Simulation summary

Ta₃Co₇NiAl (space group No. 156) by PET-OMat-S (machine-learned potential) => cell volume per atom 12 Å³ per atom
Cu₂AlF₅ (space group No. 71) by hybrid DFT (HSE06) => calculated direct gap Eg,dir 2.429 eV